First-principles data

At the DFT (PBEsol) level, a v_Zr× center in Nb₂TaZr in #123 (32-atom cell, from the pure elements) shows a defect formation enthalpy ΔHf of 2.75 eV.
According to r2SCAN meta-GGA, In₃Au₂IrY₃ in #189 has a ΔEf of -0.88 eV per atom.